Simulation summary

crystal	space group	theory	average nearest-neighbor distance at the 3-coordinate Cd site [Å]
La3Cu2Cd4	C2/m	r2SCAN	2.826
Ba3Cd2P4	C2/m	PBEsol	2.653